compound  symmetry  functional  magnetization M [μ_B/atom]
Al3Te2S  Cm  HSEsol  0.00